First-principles data

| compound | space group | system | method | remark | result |
|---|---|---|---|---|---|
| aqueous species Ge(C2H4NO2)2(OH)3⁻ | - | octahedral, singlet, ligand bound by 2 amine N and 1 carboxyl O; ligand, in any protonation state: glycinate | ωB97M-V/SMD//B3LYP-D4 with no outer waters | - | intrinsic atomic orbital charge on Ge 1.63 e; mean intrinsic atomic orbital charge per glycinate ligand -0.51 e; mean intrinsic atomic orbital charge per hydroxide ligand -0.54 e; intrinsic atomic orbital charge on the most positive H 0.392 e |
| hydroxyl-covered monoclinic HfO2(001) with a bridging OH density of 7.6 × 10¹⁴ cm⁻² | - | surface Hf atom (bonded to 6 O, and to F of the adsorbate; 1.2 Å below the adsorbate-free surface's top heavy atom) beside intact adsorbed hexafluoroacetylacetone (enol), 0.95 nm⁻² coverage | HSE06 ΔSCF on r2SCAN+rVV10 geometries | its lab check passed, but had no case like this; its calibration, in a metal, may not carry over; at best metastable, as a reacted form is lower; less sure for a transition metal in a compound | core-level Hf 4f7/2 binding energy (from the vacuum level of the adsorbate-free surface, calibrated to one measured line) 21.97 eV |
| a-InZnO (In:Zn = 2:1) | - | O atom (bonded to 2 In and 1 Zn at 1.87 to 2.13 Å), pristine structure from quench run 3 | LAK on r2SCAN geometries | such values missed their lab check; a learned potential made the glass | quadrupole coupling C_Q of ¹⁷O 4.05 MHz |
| 1 ML H(fcc)/Ru(0001) | - | surface Ru atom (bonded to H and 12 Ru; 2.1 Å below the adsorbate-free surface's top heavy atom; one of 3 alike) beside intact adsorbed SiH2(NEt2)2, 0.63 nm⁻² coverage | RPBE ΔSCF on r2SCAN+rVV10 geometries | its lab check passed, but had no case like this; at best metastable, as a reacted form is lower | core-level Ru 3d5/2 binding energy (from the Fermi level, calibrated to one measured line) 280.04 eV; core-level Ru 3d5/2 binding-energy shift (relative to the substrate's own line) 0.04 eV |
| rutile SnO2 | P42/mnm | Rh on Sn's site, net spin 1 μB at charge 0 and 0 μB at charge -1 | HISS | - | mass-weighted displacement ΔQ between the charge states (0/-1) 1.01 amu^½ Å; largest displacement of an atom between the charge states (0/-1) 0.08 Å |
| protolytic elimination of HCl from MoCl4 + HBr to form MoBrCl3 in the gas phase | - | - | transition-state theory with Eckart tunneling on PW6B95-D3(BJ)//ωB97X-D3(BJ) | the same calculation in ωB97M-V missed its lab check on rates | log10 of the rate constant in cm³ molecule⁻¹ s⁻¹ (100 °C, high-pressure limit) -20.4; log10 of the rate constant in cm³ molecule⁻¹ s⁻¹ (200 °C, high-pressure limit) -18.7; log10 of the rate constant in cm³ molecule⁻¹ s⁻¹ (300 °C, high-pressure limit) -17.5; log10 of the rate constant in cm³ molecule⁻¹ s⁻¹ (400 °C, high-pressure limit) -16.7 |
| germanium | #227 | ordered substitutional alloy with Zn occupying 1/16 of the Ge sites, F-43m Ge15Zn cell, zero net charge, [111] tensile loading, transverse and shear stresses relaxed | RPBE | - | true tensile stress (at 15% tensile strain) 9.84 GPa; true tensile stress (at 17.5% tensile strain) 10.2 GPa; true tensile stress (at 20% tensile strain) 10.0 GPa; true tensile stress (at 22.5% tensile strain) 9.72 GPa |
| a single Nb adatom at a B step (with a triangular microfacet) of Rh(111) | - | - | transition-state theory on PBEsol | the same calculation in r2SCAN+rVV10 missed its lab check on barriers; the adatom is metastable, as it's lower once it enters or rearranges the surface | rate per path of descending the step by a hop (25 °C) 52 s⁻¹; rate per path of descending the step by a hop (100 °C) 6900 s⁻¹; rate per path of descending the step by a hop (250 °C) 1.8e+06 s⁻¹; rate per path of descending the step by a hop (400 °C) 4e+07 s⁻¹ |
| diamond cubic Si | Fd-3m | Au on Si's site next to interstitial Mn, charge +1, spin 3/2, about C3v symmetry, nucleus: Si with 4 Si at 2.35 to 2.37 Å, 6.08 Å from the atom with the most spin, mean of 6 alike | PBEsol on HSE06 geometries | may be spin-contaminated; sensitive to the k-mesh | net spin on the atom (in its Voronoi cell) -0.017 electrons |
| monoclinic zirconium oxide | - | yttrium-hafnium pair (YZr–HfZr), charge +1, spin 1, about C1 symmetry, nucleus: Zr with 7 O at 2.09 to 2.18 Å, 2.18 Å from the atom with the most spin | r2SCAN on HSE06 geometries | the isotropic part is numerically unsure by about 3 MHz; the isotropic part lacks core polarization; in a test radical the isotropic part was over 25% off the all-electron value | isotropic ⁹¹Zr hyperfine coupling a 11.1 MHz |
| low-density non-crystalline InGaZnO4 (mass density 5.53 g/cm³) | - | O atom (neighbours Ga at 1.88 Å (which has 4 O), In at 2.04 Å (4 O), In at 2.07 Å (5 O); 2.35 Å from the defect) at an O vacancy (charge +2; the missing O was bonded to 2 In and 1 Ga; nearest metals In at 2.1 Å, In at 2.5 Å, Ga at 2.6 Å, Ga at 3.2 Å and Zn at 3.6 Å), broadening = 1 eV, energy calibrated to expt. ZnO peak | r2SCAN with half a core hole | not checked against measurements; a learned potential made the glass; includes a lasting rearrangement of the glass | peak cross-section of the O K-edge absorption (1st of 3 peaks) 1.22 Mb; peak cross-section of the O K-edge absorption (2nd of 3 peaks) 0.89 Mb; peak cross-section of the O K-edge absorption (3rd of 3 peaks) 0.65 Mb |
| HfZrO4 | Cmmm | Rh on Zr's site | DD-RSH-CAM | this charge state isn't settled | distance from the Rh atom to its nearest neighbour, O (charge -1) 2.07 Å; displacement of the Rh atom from the lattice site (charge -1) 0.00 Å; distance from the Rh atom to its nearest neighbour, O (charge -2) 2.12 Å; displacement of the Rh atom from the lattice site (charge -2) 0.00 Å; distance from the Rh atom to its nearest neighbour, O (charge -3) 2.25 Å; displacement of the Rh atom from the lattice site (charge -3) 0.00 Å |